Simulation summary

* N1 W1 (Pm-3m), interstitial C diffusion, pathway passes through substitutional C on the N site, with the N atom kicked out: r2SCAN+rVV10 + harmonic transition-state theory on rescaled r2SCAN geometries and vibrations (remark: not checked against measurements; a lower path may have been missed; reaching this path from the most stable site may cost more) log₁₀ D (D in m²/s) at 100 °C -83.0, log₁₀ D (D in m²/s) at 400 °C -48.3, log₁₀ D (D in m²/s) at 800 °C -32.1, activation energy for diffusion from the Arrhenius slope at 400 °C 5.77 eV, log10 of the diffusion pre-exponential factor D0 (m²/s) at 400 °C -5.0
* Al1 Co1 (Pm-3m), interstitial Br diffusion: r2SCAN + harmonic transition-state theory (remark: not checked against measurements; run without spin, though r2SCAN would give the crystal moments; the small cell strains the interstitial, raising its energy; the small cell strains the saddle, raising its energy; most of the impurity would be trapped at vacancies, so a measured diffusivity would be lower) log₁₀ D (D in m²/s) at 100 °C -13.8, log₁₀ D (D in m²/s) at 400 °C -10.8, log₁₀ D (D in m²/s) at 800 °C -9.4, activation energy for diffusion from the Arrhenius slope at 400 °C 0.49 eV, log10 of the diffusion pre-exponential factor D0 (m²/s) at 400 °C -7.1
* W2C (P-31m), Cl migration by the interstitial mechanism, in the slowest direction, along [001]: PBEsol + harmonic transition-state theory on rescaled r2SCAN geometries and vibrations (remark: not checked against measurements; the barrier for three-dimensional diffusion is at rougher settings; most of the impurity would be trapped at vacancies, so a measured diffusivity would be lower; reaching this path from the most stable site may cost more) log₁₀ D (D in m²/s) at 100 °C -37.4, log₁₀ D (D in m²/s) at 400 °C -23.1, log₁₀ D (D in m²/s) at 800 °C -16.6, activation energy for diffusion from the Arrhenius slope at 400 °C 2.36 eV, log10 of the diffusion pre-exponential factor D0 (m²/s) at 400 °C -5.4
* O2 Ru1 (P42/mnm), interstitial B diffusion, in the direction of most rapid transport, [001]: r2SCAN + harmonic transition-state theory (remark: not checked against measurements; run without spin, though r2SCAN would give the crystal moments) log₁₀ D (D in m²/s) at 100 °C -24.3, log₁₀ D (D in m²/s) at 400 °C -16.2, log₁₀ D (D in m²/s) at 800 °C -12.4, activation energy for diffusion from the Arrhenius slope at 400 °C 1.36 eV, log10 of the diffusion pre-exponential factor D0 (m²/s) at 400 °C -6.0
* Si2 W1 (I4/mmm), interstitial N diffusion, fast-diffusion direction, parallel to the (001) plane: PBEsol + harmonic transition-state theory on rescaled r2SCAN geometries and vibrations (remark: not checked against measurements) log₁₀ D (D in m²/s) at 100 °C -19.1, log₁₀ D (D in m²/s) at 400 °C -13.6, log₁₀ D (D in m²/s) at 800 °C -11.1, activation energy for diffusion from the Arrhenius slope at 400 °C 0.90 eV, log10 of the diffusion pre-exponential factor D0 (m²/s) at 400 °C -6.9
* excess bromine atom in a-Ta36Si14N50, mean of per-cell values, not corrected for tunneling: r2SCAN + harmonic transition-state theory (remark: not checked against measurements; a most stable site has a host atom moved to another place, and a lower one may have been missed; one hop may have a higher saddle; an unconverged hop may be higher; mostly host atoms move at a saddle, so the prefactor is poor; leaves out a cell with no converged saddle; for H in metallic glasses such barriers are mostly above the measured ones; a learned potential made the glass; may be off by several orders of magnitude) log10 diffusivity (m²/s, 25 °C) -85.7, log10 diffusivity (m²/s, 100 °C) -70.0, log10 diffusivity (m²/s, 400 °C) -42.1
* excess fluorine atom in a-Ta4N, mean of per-cell values, not corrected for tunneling: RPBE + harmonic transition-state theory on rescaled r2SCAN geometries and vibrations (remark: not checked against measurements; a most stable site has a host atom moved to another place, and a lower one may have been missed; for H in metallic glasses such barriers are mostly above the measured ones; a learned potential made the glass; may be off by several orders of magnitude) log10 diffusivity (m²/s, 25 °C) -42.0, log10 diffusivity (m²/s, 100 °C) -34.9, log10 diffusivity (m²/s, 400 °C) -22.5
* Si1 Ti1 (Pnma), interstitial Br diffusion, stable site: Br in place of Si, Si pushed out, slowest path, the [001] direction: r2SCAN+rVV10 + harmonic transition-state theory on rescaled r2SCAN geometries and vibrations (remark: not checked against measurements; the lowest interstitial has a host atom off its site, which may take a high barrier to reach; in the undisturbed crystal it would dissolve less, bind to vacancies more strongly and perhaps move faster; the small cell strains the interstitial, raising its energy; the small cell strains the saddle, raising its energy; one saddle of the network is mostly a move of host atoms, with an assumed prefactor; most of the impurity would be trapped at vacancies, so a measured diffusivity would be lower; reaching this path from the most stable site may cost more) log₁₀ D (D in m²/s) at 100 °C -31.1, log₁₀ D (D in m²/s) at 400 °C -20.4, log₁₀ D (D in m²/s) at 800 °C -15.5, activation energy for diffusion from the Arrhenius slope at 400 °C 1.77 eV, log10 of the diffusion pre-exponential factor D0 (m²/s) at 400 °C -7.1